{"compound": "hexagonal wurtzite Ga₀.₆₇Sc₀.₃₃N(0001) slab between the N-terminated (111) surfaces of two NbN electrodes shorted together", "system": "ordered-alloy slab of 8 cation planes, minority cations forming zigzag chains, NaCl-structure NbN strained to fit the slab, abrupt single-domain approximation, interface where the polarization points out of the slab", "method": "r²SCAN+rVV10", "remark": "not checked against measurements; the electrode is strained by up to 6.2%; an electrode reconstructed", "areal density of contacts from the film's Ga to the electrode's N [per nm²]": 7.0, "shortest length of contacts from the film's Ga to the electrode's N [Å]": 1.97, "mean length of contacts from the film's Ga to the electrode's N [Å]": 1.97, "areal density of contacts from the film's Sc to the electrode's N [per nm²]": 3.5, "shortest length of contacts from the film's Sc to the electrode's N [Å]": 2.10, "mean length of contacts from the film's Sc to the electrode's N [Å]": 2.10}